According to r2SCAN, Al (space group P31m) (remark: doubtful) has a N(E) within ~0.4 eV of EF of 0.437 states/eV per atom.

According to r2SCAN, Ga₃NPSb (space group Imm2) has a V/N of 19 Å3/atom.

At the r2SCAN level, a (1 1 0)-oriented GaFeMn surface (space group I4mm) (film 5.5 angstroms in thickness) shows a total magnetic moment per atom of 2.3 μB per atom.

According to PBEsol, NiGeO₃ (space group R3̄) has a lowest optical phonon frequency at Γ (imaginary shown as negative) of 172.2 cm⁻¹.

At the HSE06 level, a neutral Te vacancy (site 3 of 6) in Cd₈SSeTe₆ (space group R3m) (48-atom host supercell, chemical potentials taken from the elemental phases) shows a ΔEf of 2.9 eV.

According to r2SCAN, a (101̄0)-oriented CoIr surface (space group P3̄m1) (film 9.2 angstroms in thickness) (remark: doubtful) has an electron work function of 5.1 eV.

At the HISS level, the (10-10) surface of Mo2CrRuN4 (space group P-3m1) (9.7 Å film) shows a computed bandgap of 0.0 eV.

At the vdW-DF2 level, a Ga dopant on an In site in InAgZr₆ (space group Pm3̄) (1-in-4 replacement) (remark: doubtful: it includes the strain energy of another functional's geometry) shows a substitutional energy of -0.4 eV.